Computed values

We ran HISS on interstitial O atom in the vicinity of the a-Al₂O₃/a-In₃GaZn₂O₈ interface (distance to interface 1 = 1.3 Å, in a-Al₂O₃, CN(O) = 2 at q = +2, CN(Al) = 3 at q = -2) (remark: one site in one model; a metastable level in HSE06; the defect moves or rebonds away from this site; its depth differs with its charge; the same calculation in HSE06 missed its lab check) and found that its -1/-2 CTL referenced to the VBM of amorphous In₃GaZn₂O₈ is 1.76 eV.

We ran PBEsol on r2SCAN geometries on interstitial Mn diffusion in Ti₂CN in I4₁/amd, #141 (ordered phase of the alloy) (remark: not checked against measurements) and found that its E_m along [100] is 0.28 eV, its migration barrier in all three dimensions is 0.95 eV and its solution energy at the highest saddle point, relative to bulk Mn is 6.58 eV.

We ran DD-PBE0 on HSE06 geometries on a Si-on-Zr substitution neighboring a Nb-on-Zr substitution (Si_Zr–Nb_Zr) in monoclinic ZrO₂ in P2₁/c, #14 (charge -1, spin 1, about C1 symmetry, nucleus: Nb with 7 O at 2.15 to 2.30 Å, part of the defect and with the most spin) (remark: transition-metal guests' couplings missed their lab check; the orbital term is left out, and may be large) and found that its anisotropic hyperfine constant b of ⁹³Nb (A∥ = a + 2b) is 27.2 MHz.

When one impact of a neutral 50 eV Ar atom on amorphous SiO2 with 2.1 OSiMe3 and 2.1 OH per nm² (incident along the normal, aimed at a point 0.1 Å from the highest Si atom, on a line that passes 1.55 Å from H 1.8 Å above the top and 1.67 Å from H 1.9 Å above the top, slab at 0 K, at the moment of the greatest force on the projectile) is calculated with r2SCAN molecular dynamics (remark: the total energy wasn't well conserved; one trajectory, not a mean; a learned potential made the glass), the projectile kinetic energy is 9.38 eV.